[HSE06] GeSb2Se2Te2 (space group R-3m): calculated Eg = 0.00 eV
[PBEsol] Be3ZnTe3S (space group Ima2): directional harmonic mean hole mass ⟨1/mh*⟩⁻¹ = 0.299 mₑ, energy per atom referenced to the R3m atomic arrangement = 3.716 meV atom⁻¹
[LAK] Hf2OF5 (space group Immm) (remark: doubtful: it includes the strain energy of another functional's geometry): E_f = -3.87 eV atom⁻¹
[r2SCAN] PtRhNi (space group P3m1): volume = 13.6 Å^3/atom
[vdW-DF] AlBiS (space group Cmc2_1), -2% biaxial strain in the (001) plane: volume = 28.7 Å^3/atom
[r2SCAN+D3(BJ)] TaW3S5Te3 (space group P3m1), -0.75% biaxial strain in the (0001) plane: lattice strain perpendicular to the (0001) planes = 0.287 %
[PET-OMat-S (machine-learned potential)] BaCa3Ge4O12 (space group Pm), -2.4% biaxial strain in the (100) plane: volume = 10.9 Å^3/atom
[HSE06] LiTiRhSn (space group F-43m): calculated Eg = 1.69 eV
[LDA] NbSn2 (space group P6_422): calculated Eg = 0.00 eV [experimental value: NbSn2 (Fddd): band gap = 0 eV (a metal, no gap)]
[HSE03] MnFe3Co2Ni4 (space group Pmm2): DOS within ~0.2 eV of EF = 0.418 states/eV per atom, spin polarization near the Fermi level = -48.04 %, largest atomic spin magnetic moment = 3.826 Bohr magnetons
[WC] ZrMnGaC (space group P-6m2): DOS within ~0.2 eV of EF = 0.615 states/eV per atom, spin polarization near the Fermi level = -22.68 %, largest atomic spin magnetic moment = 1.328 Bohr magnetons, spin-orbit-induced magnetic anisotropy energy (positive for an easy axis) = -0.065 meV atom⁻¹, E_MCA/V (easy axis positive) = -0.766 MJ/m³, orbital contribution to the magnetic moment of the most magnetic element = 0.010 Bohr magnetons
[HSE06] Ni5In2 (space group Cccm), +3% biaxial strain in the (001) plane: calculated Eg = 0.00 eV